Calculated properties

the aqueous oxidation of the Si-Si bond of SiH(OH)2-SiH3 (a cluster model of silicon) by H2O2 with HF (3 further explicit waters, etchant at 1 mol/L, its parts already together, multistep oxidation) was studied in ωB97M-V/C-PCM//B3LYP-D4 (remark: this method missed its lab check), where its Gibbs energy of the reactant complex relative to the separated reactants (25 °C) equals 16.2 kJ/mol, its Gibbs energy of the intermediate relative to the separated reactants (adduct, 25 °C) equals 69.8 kJ/mol, its Gibbs energy of the second transition state relative to the separated reactants (Si-O forms, Si-Si breaks, O-O breaks and 2 H transfers, 25 °C) equals 93.6 kJ/mol and its Gibbs energy of the product complex relative to the separated reactants (25 °C) equals -543.1 kJ/mol. Within r2SCAN+rVV10, polar orthorhombic Hf0.25Zr0.75O2 with Si substituting for 3.12% of the cations (0 GPa, one Zr24Hf7SiO64 quasirandom supercell, lowest of the unconstrained ferroelectric switching paths found, 32 formula units) is found to have a volume per cation site (at the transition state) of 33.73 Å³ and a calculated band gap (at the transition state) of 4.57 eV. Interstitial O (2.3 Å into the electrode from the electrode's outer plane; nearest its centre are O at 0.0 Å, Ti at 2.1 Å and Ti at 2.1 Å) in a stack of monoclinic HfO2(010) between TiN(001) electrodes was studied in PBEsol on r2SCAN geometries (remark: atoms' shifts narrowly missed their lab check; one small model of the interface; the stack has a lower, rebuilt form; includes a wider rearrangement of the stack; atoms move off their sites), where its initial-state N 1s binding-energy shift caused by the defect (mean over 2 atoms 2.9 Å from the defect's centre, the lower in value of 2 sorts there) equals -0.05 eV, its initial-state N 1s binding-energy shift caused by the defect (mean over 4 atoms 2.9 Å from the defect's centre, the higher in value of 2 sorts there) equals 0.04 eV, its initial-state N 1s binding-energy shift caused by the defect (one atom 3.0 Å from the defect's centre) equals 0.08 eV and its initial-state N 1s binding-energy shift caused by the defect (mean over 2 atoms 3.1 Å from the defect's centre) equals -0.03 eV. Within DFT-r2SCAN, GaN (P63mc) with Y on 2.78% of the Ga sites (1.2×10²¹ cm⁻³) (periodic array of neutral dopants, at the undoped r2SCAN lattice, no spin-orbit coupling) (remark: the same calculation in HSE06 missed its lab check) is found to have a calculated change in the band gap on doping (between the host-like band edges) of 0.088 eV. Within r2SCAN with a full core hole, an O atom (of a hydroxyl; neighbours Ga at 1.89 Å (which has 4 O), Zn at 2.02 Å (4 O), Zn at 2.20 Å (5 O); H at 1.007 Å; 1.01 Å from the defect) at interstitial H (charge +1; as a hydroxyl; nearest metals Ga at 2.4 Å, Zn at 2.5 Å, Zn at 2.5 Å, Ga at 2.6 Å and Ga at 2.8 Å) in amorphous ternary oxide containing gallium and zinc in a mole ratio of 5 to 1 (convolved with a 1 eV broadening function, energies calibrated on the observed peak of ZnO) (remark: not checked against measurements; a learned potential made the glass) is found to have a peak cross-section of the O K-edge absorption (1st of 3 peaks) of 0.96 Mb, a peak cross-section of the O K-edge absorption (2nd of 3 peaks) of 1.36 Mb and a peak cross-section of the O K-edge absorption (3rd of 3 peaks) of 1.47 Mb. Within rev-vdW-DF2, CH3CH2OH on O-precovered Ru(0001) (9.8 O/nm²) (simulation cell of 1.02 nm² in the surface plane) is found to have a net Bader charge on the adsorbate of 0.13 e, a work function change on adsorption of -1.07 eV and a highest harmonic wavenumber of the adsorbate of 3499 cm-1. Hf0.5Zr0.5O2:Y,Mo (12.5 and 6.25 cat%, respectively) in the monoclinic P21/c phase (no applied stress, one SQS realization with cell contents Hf13Zr13Y4Mo2O64) was studied in r2SCAN+rVV10, where its effective coordination number of Mo equals 5.8, its mean bond length of Mo equals 1.953 Å, its effective coordination number of O equals 3.3 and its mean bond length of O equals 2.126 Å. Hf_Si in NiSi(010) (Ni/Si-terminated, site depth 3.3 Å) (crystal axes b, a, c in order of increasing length) was studied in r2SCAN+rVV10 on rescaled rev-vdW-DF2 geometries (remark: the same calculation in rev-vdW-DF2 missed its lab check on pure metals), where its substitution energy (Hf taken from solid Hf, Si returned to solid Si) equals 0.38 eV and its segregation energy (from the like site 5.0 Å deep, negative if this site is favored) equals -0.43 eV. The In-Ni pair (In(Si)–Ni(i)) in Si (elemental silicon) (charge -1, atom: In with 4 Si at 2.53 Å and 1 Ni at 3.07 Å, part of the defect) was studied in PBEsol ΔSCF on r2SCAN geometries (remark: such values missed their lab check, which had only other elements; one k-point can split like atoms by about 0.3 eV), where its core-level In 3d binding-energy shift (relative to In on Si's site at charge -1) equals 0.06 eV. One triplet O2 molecule in non-crystalline Nb2O5 was studied in r2SCAN+rVV10 (remark: not checked against measurements; a learned potential made the glass; the search can miss sites where the gas takes an electron or reacts; in some cells what the saddle joins is unconfirmed, or the top is approximate, as no saddle converged, or a lower path may be missing), where its barrier to permeation (highest point of the easiest path through the glass, relative to the free gas, median over 5 cells) equals 1.43 eV and its barrier to permeation with zero-point energy (highest point of the easiest path through the glass, relative to the free gas, median over 5 cells) equals 1.50 eV. Within r2SCAN ΔSCF on r2SCAN+rVV10 geometries, a surface Hf atom (bonded to 6 O, and to Cl of the adsorbate; 1.1 Å below the adsorbate-free surface's top heavy atom; one of 2 alike) beside intact adsorbed Si2Cl6 on clean monoclinic HfO2(001) slab (at a coverage of 0.95/nm²) (remark: its lab check passed, but had no case like this; the surface is metastable, as it has a lower form; at best metastable, as a reacted form is lower; less sure for a transition metal in a compound) is found to have a core-level Hf 4f7/2 binding-energy shift (relative to the substrate's own line) of 0.23 eV, an initial-state part of the Hf 4f7/2 shift (relative to the substrate's own line) of 0.14 eV and a final-state (screening) part of the Hf 4f7/2 shift (relative to the substrate's own line) of 0.09 eV. Cu in an interstitial position (Cu(i)) in luzonite-type AlAs4Ga3 (ordered alloy) was studied in DD-RSH-CAM (remark: a lower state may be missing; the guest may have taken a host atom's site; less sure for a partly filled d or f shell; this method missed its lab check), where its transition level above valence band (+1/-1) equals 1.73 eV and its transition level below conduction band (+1/-1) equals 0.16 eV. An ordered monolayer of the carboxylic acid C11H5F17O2 (R-COOH → RCOO* + ½ H2, R = 1H,1H,2H,2H-perfluorodecyl) on clean Cu(110) (Γ = 3.19 molecules nm⁻², 2/cell) was studied in r2SCAN+rVV10 on rev-vdW-DF2 geometries (remark: not checked against measurements), where its work function of the uncoated surface equals 4.56 eV. self-trapped holes (a peroxide at charge +2) in amorphous Ga-Zn oxide (Ga:Zn = 1:5) (within a few Å of an O site at the valence band maximum, originally coordinated to four Zn atoms at 1.90, 1.98, 1.98 and 2.01 Å) was studied in HSE06 (relaxed in HSE06) (remark: a learned potential made the glass; not checked against measurements, and a related check on crystals missed; one site in one model; includes a lasting rearrangement of the glass), where its transition level below conduction band (+2/+1) equals 1.39 eV, its transition level below conduction band (+1/0) equals 2.04 eV, its transition level above valence band (+2/+1) equals 1.16 eV and its transition level above valence band (+1/0) equals 0.52 eV. Within r2SCAN on r2SCAN+rVV10 geometries, a surface O atom (bonded to 5 Mg, and to Al of the adsorbate; 0.3 Å above the adsorbate-free surface's top heavy atom) beside intact adsorbed AlEt3 on bare MgO(100) surface (at a coverage of 0.71/nm²) is found to have a Bader charge of O (ground state) of -1.72 e and a Bader charge of O (with the core hole, counting its charge) of -0.99 e. Within optB88-vdW on rev-vdW-DF2 geometries, an ordered monolayer of the carboxylic acid C13H26O2 (R-COOH → RCOO* + ½ H2, R = dodecyl) on bare WC(0001), ending in W (Γ = 5.47 molecules nm⁻², 2/cell) (remark: this kind of calculation missed its lab check; such changes were mostly too negative; noisy by about 0.05 eV; a carboxylate has bent over, and binds through its carbon too) is found to have a change in work function on coating of -1.17 eV. In(C2H5)2Cl + Zn(C2H5)2 → In(C2H5)3 + Zn(C2H5)Cl (gas-phase ligand exchange) was studied in collision-limit rate theory on PBE0-D3(BJ)//ωB97X-D3(BJ) (remark: not checked against measurements; no saddle was found, and the real rate may be far lower), where its log10 of an upper bound on the rate constant in cm³ molecule⁻¹ s⁻¹ (100 °C, high-pressure limit) equals -11.3, its log10 of an upper bound on the rate constant in cm³ molecule⁻¹ s⁻¹ (200 °C, high-pressure limit) equals -11.1, its log10 of an upper bound on the rate constant in cm³ molecule⁻¹ s⁻¹ (300 °C, high-pressure limit) equals -11.0 and its log10 of an upper bound on the rate constant in cm³ molecule⁻¹ s⁻¹ (400 °C, high-pressure limit) equals -10.9. Within optB88-vdW on rev-vdW-DF2 geometries, an ordered monolayer of the carboxylic acid C7HF5O2 (R-COOH → RCOO* + ½ H2, R = pentafluorophenyl) on clean Ir(111) (Γ = 3.93 molecules nm⁻², 2/cell) (remark: not checked against measurements; noisy by about 0.05 eV) is found to have a work function of the uncoated surface of 5.77 eV. Within PBE0-D3(BJ)/SMD//B3LYP-D4, the aqueous cleavage of the Zr-N bond of ZrF3-NHZr(OH)3 (a cluster model of the oxidised surface of a nitride of Zr) by H2O2 (keeping its O-O bond) (3 further explicit waters, etchant at 1 mol/L, a path on which the metal first binds the new group) (remark: this method missed its lab check; the metal has fewer neighbors than in many solids, so may react far more easily than its film; the metal may hold too few waters; ωB97M-V's barriers on metals are below measured ones; forms with a further bridge, which can be much lower, were left out) is found to have a Gibbs energy barrier at 25 °C (largest rise from the reactants or any minimum reached first) of 58.0 kJ/mol and a log10 of the Eyring rate per bond in s⁻¹ (25 °C, 1 mol/L of etchant) of 2.6. The etch step (*N)(*O)2SiF + HF(g) + NH3(g) → (*N)(*O)SiF2 + *OH + NH3(g) (HF breaking the Si-O back bond, with NH3 as the proton's relay) on Si2N2O (amorphous, surface groups per nm²: 1.7 NH2, 3.4 OH, 3.4 NH) (at the reacting Si, whose initial neighbours F, O, O and N sit at 1.59, 1.62, 1.62 and 1.70 Å, with cleavage of the 1.62 Å bond, lateral cell area 1.18 nm²) was studied in r2SCAN+rVV10 (remark: one patch of a glass that a learned potential made; one site of one small amorphous model; the saddle covers only a later part of the step; the surface is metastable, as it has a lower form), where its change in the cell's outward dipole (at the transition state, from the surface before the step) equals 0.17 e Å, its Hirshfeld charge of the reacting O atom (at the transition state) equals -0.23 e, its Hirshfeld charge of the reacting Si atom (at the transition state) equals 0.54 e, its Hirshfeld charge of the reacting F atom (at the transition state) equals -0.19 e and its Hirshfeld charge of the reacting N atom (at the transition state) equals -0.22 e. The reaction Si-O + H2S → Si-SH + H-O of one molecule with one Si-O bond in bridged organosilica glass (SiCOH) with 25% CH2 and 75% O bridges (simulated as Si32C16O48H32) (for one representative 1.62 Å Si–O bond, attacked Si coordinated by 4 O, leaving O by 2 Si, Si–O–Si angle 136°) was studied in r2SCAN on r2SCAN+rVV10 geometries (remark: not checked against measurements; the glass is a bond-switching model), where its energy of the molecule beside the bond before it reacts (relative to the free gas and the empty glass) equals 0.69 eV. bcc Mo symmetric tilt Σ9 (221)/[1-10] GB with La solute (1 solute atom per 0.89 nm²) was studied in DFT-r2SCAN (remark: this method missed its lab check), where its segregation energy from a substitutional site in bulk Mo (negative if bound) (most stable site) equals -3.40 eV. Within RPBE//rev-vdW-DF2, the reaction HCl* → Cl* + H* on Al-terminated Al3Ta(110) precovered with 9.3 C per nm² (1.4 nm² cell) (remark: the layer has a lower arrangement that the search missed; the barrier may be far too high, as the path may not begin at the reactant's lowest pose; the surface itself rearranges; the layer rearranges into a higher form than its reference, and a lower one may exist; the search may have missed a lower arrangement of the layer; may include a further rebuilding of the surface) is found to have an energy of the transition state less that on the clean surface, both relative to the gas of 0.27 eV. The reaction Ba* + NH3(g) → Ba(NH3)* at a top Ba atom (originally bonded to 7 F) on BaF2(111) surface (lateral cell area of 1.48 nm²) was studied in HSE06-D3(BJ)//r2SCAN+rVV10 (remark: not checked against measurements), where its reaction energy of the ligand's uptake equals -0.49 eV. Within r2SCAN on r2SCAN+rVV10 geometries, HfS2 (P-3m1) with Br on 2.08% of the S sites (6.2×10²⁰ cm⁻³) (bulk layered crystal, periodic array of neutral dopants, at the undoped r2SCAN+rVV10 lattice, no spin-orbit coupling) (remark: the same calculation in HSE06 missed its lab check) is found to have a calculated change in the band gap on doping (between the host-like band edges) of 0.027 eV. Within PBEsol ΔSCF on r2SCAN geometries, Mg on Si's site next to interstitial O in 4H-SiC (P63mc) (4H polytype, charge -2, on the Si site with 4 C at 1.88 to 1.89 Å and the C site with 4 Si at 1.88 to 1.90 Å, atom: Mg with 1 O at 1.89 Å and 4 C at 2.06 to 2.18 Å, part of the defect) (remark: such values missed their lab check, which had only other elements; the frozen core may make Mg's shifts 10 to 20% too large) is found to have a core-level Mg 2p binding-energy shift (relative to Mg on Si's site at charge -2) of 0.23 eV. Within r2SCAN+rVV10, a bilayer of ZrSSe (Se-Zr-S from the bottom) on SnS2 with its upper layer shifted 5/12 of the cell's long diagonal from AbC CaB stacking (sites lettered from the bottom, anions in capitals, strained to a common lattice, AbC AbC is at 1/3) (remark: not checked against measurements) is found to have an energy relative to AbC AbC stacking of 11.28 meV per unit cell, an interlayer spacing between the facing atomic planes of 3.125 Å and an electrostatic potential step (vacuum above minus below) of 41.5 mV. the aqueous cleavage of the Si-N bond of Si(SiH3)(NH2)2-NHSiH3 (a cluster model of silicon-rich nitride) by water (helped by H3PO4) (with 3 extra explicit water molecules and 1 M etchant, via an associative route) was studied in B3LYP-D4/C-PCM (remark: this method missed its lab check; probably overstates the barrier, as another protonated group would leave first; another of the molecules may react from a side branch more easily; ωB97M-V's Si-N barriers are far below those from measured etch rates), where its Gibbs energy rise at 25 °C (between the two points that set ωB97M-V's barrier) equals 26.3 kJ/mol. Within harmonic transition-state theory on optB88-vdW//rev-vdW-DF2, the decomposition of surface-bound SiFN(CH3)2 to surface-bound N(CH3)2 and SiF on silicon-terminated Mo5Si3(110) (remark: the same calculation in rev-vdW-DF2 missed its lab check on barriers) is found to have a log10 of the forward rate constant in s⁻¹ (200 °C) of 1.0, a log10 of the forward rate constant in s⁻¹ (300 °C) of 2.9, a log10 of the forward rate constant in s⁻¹ (400 °C) of 4.2 and a log10 of the backward rate constant in s⁻¹ (300 °C, per site at unit coverages) of 2.2. Mn replacing Ga (Mn(Ga)) in β-gallium sesquioxide (octahedral Ga site, neutral charge state with 4 unpaired electrons, defect concentration 1×10²⁰ cm⁻³) was studied in PBEsol (partly with r2SCAN force constants) + T-matrix and Boltzmann transport (remark: the same calculation in r2SCAN missed its lab check; leaves out scattering by the defect's spin or reorientation; the longest shear waves are probably too slow), where its mean phonon-defect scattering rate from the mass change alone (1 THz) equals 0.0041 ns⁻¹. The band of the Hf-O stretch of OH bonded to Hf (the highest in wavenumber of 3 such; one mode per cell) at the reacting site after the step O-Hf(C5H5)(OH)2* + H2O → O-Hf(OH)3* + CpH (earlier: HfCp(NMe2)3 binds at O-H and loses NMe2 as HNMe2, then H2O replaces the grafted group's NMe2 with OH, releasing HNMe2 (twice)) on Q³ α-cristobalite SiO2(101) surface (4.9 SiOH nm⁻²) (lateral cell size 1.6 nm²) was studied in rev-vdW-DF2 (remark: not checked against measurements; the product may have lower forms; less sure, as it couples to atoms that were held), where its infrared intensity (per cell, field normal to the surface) equals 13 km/mol. Within PBEsol ΔSCF on r2SCAN+rVV10 geometries, a surface Rh atom (bonded to 9 Rh, and to Pt of the adsorbate; level with the adsorbate-free surface's top heavy atom; one of 2 alike) beside intact adsorbed Pt(MeCp)Me3 on bare Rh(111) (coverage 1.01 per nm²) (remark: its lab check passed, but had no case like this; partly dissociated, with a bond stretched by over 18%) is found to have a core-level Rh 3d5/2 binding energy (from the Fermi level, calibrated to one measured line) of 306.74 eV and a core-level Rh 3d5/2 binding-energy shift (relative to the substrate's own line) of -0.48 eV.